First-principles data

As substituting for P (next to 3 Ta and 3 W) in TaWMoP3 (P3m1) (1 in 12) was studied in DFT-PBE, where its density of states within about 0.4 eV of the Fermi level equals 0.422 states/eV per atom.
Within DFT-r2SCAN, neutral N_{i} in Au7Cu (Fm-3m) (32-atom cell) is found to have a density of states within about 0.4 eV of the Fermi level of 0.328 states/eV per atom.
Within DFT-PBE, a neutral Zn vacancy in LiZn (P4/mmm) (32-atom cell) is found to have a density of states within about 0.4 eV of the Fermi level of 0.298 states/eV per atom.
FeLiP (P4/nmm) was studied in revTPSS, where its density of states within about 0.4 eV of the Fermi level equals 0.495 states/eV per atom.
Neutral V_{C} (site 2 of 2) in CSi2 (P3m1) (24-atom cell) was studied in DFT (LDA), where its density of states within about 0.4 eV of the Fermi level equals 0.300 states/eV per atom.
Neutral V_{N} (site 1 of 3) in HfN3TiZr (Imm2) (30-atom cell) was studied in r2SCAN+SOC, where its density of states within about 0.4 eV of the Fermi level equals 0.388 states/eV per atom.
A neutral O vacancy (next to 2 Nb and 1 Ti) in HfNbTi2O8 (Pmmm) (36-atom cell) was studied in DFT-PBEsol, where its density of states within about 0.4 eV of the Fermi level equals 0.334 states/eV per atom.
Within r2SCAN+D3(BJ), neutral V_{Nb} in MoN2Nb (P-6m2) (48-atom cell) is found to have a density of states within about 0.4 eV of the Fermi level of 0.446 states/eV per atom.
Within PW91, LaAg (Pm-3m) is found to have a density of states within about 0.4 eV of the Fermi level of 1.115 states/eV per atom.
Ge2PbSi (I-42d) was studied in DFT-PBEsol, where its density of states within about 0.4 eV of the Fermi level equals 0.085 states/eV per atom.
CoHfNiSi2 (I-4m2) was studied in DFT-PBE, where its density of states within about 0.4 eV of the Fermi level equals 0.570 states/eV per atom, its spin polarisation near the Fermi level equals 2.43 % and its largest spin moment on one atom equals 0.525 μB.
GaLi2 (Cmcm) was studied in DFT (LDA), where its density of states within about 0.4 eV of the Fermi level equals 0.252 states/eV per atom.
Within SCAN, neutral Al_{Ag} in AgAl3 (Cmmm) (32-atom cell) is found to have a density of states within about 0.4 eV of the Fermi level of 0.349 states/eV per atom.
Neutral Sb_{i} in AlBGa2Sb4 (R3m) (32-atom cell) was studied in DFT-PBEsol, where its density of states within about 0.4 eV of the Fermi level equals 0.145 states/eV per atom.
Within DFT-r2SCAN, B_{C} (site 2 of 2) in CGe2Si3 (Cm) (25% B) is found to have a density of states within about 0.4 eV of the Fermi level of 0.097 states/eV per atom.
Within r2SCAN+SOC, W substituting for Ta in TaNb4N5 (P-6m2) (1 in 4) is found to have a density of states within about 0.4 eV of the Fermi level of 0.076 states/eV per atom.
Neutral V_{Cr} in cubic CrO3Sr (40-atom cell) was studied in DFT-PBE (remark: doubtful), where its density of states within about 0.4 eV of the Fermi level equals 0.414 states/eV per atom and its spin polarisation near the Fermi level equals 15.63 %.
Within DFT-PBEsol, neutral Br_{P} in BrHg2P (R3m) (28-atom cell) (remark: doubtful) is found to have a density of states within about 0.4 eV of the Fermi level of 0.022 states/eV per atom.
A15 AlNb3 was studied in SCAN, where its density of states within about 0.4 eV of the Fermi level equals 1.197 states/eV per atom.
Within DFT-PBE, neutral V_{N} (next to 2 Nb and 4 Ti) in CN2Nb2Ti (I4mm) (30-atom cell) is found to have a density of states within about 0.4 eV of the Fermi level of 0.407 states/eV per atom.
Neutral V_{Si} (site 2 of 3) in CGe2Si5 (Pmm2) (32-atom cell) was studied in PBE+D3(BJ), where its density of states within about 0.4 eV of the Fermi level equals 0.095 states/eV per atom.
Within rSCAN, P3Ru3ScZr2 (Amm2) is found to have a density of states within about 0.4 eV of the Fermi level of 0.483 states/eV per atom.
Neutral Vac_{C} (site 3 of 6) in C6NbTa2Ti2V (Amm2) (24-atom cell) was studied in DFT-r2SCAN, where its density of states within about 0.4 eV of the Fermi level equals 0.365 states/eV per atom.
Within DFT-r2SCAN, NbSe2 (P63/mmc) is found to have a density of states within about 0.4 eV of the Fermi level of 0.576 states/eV per atom.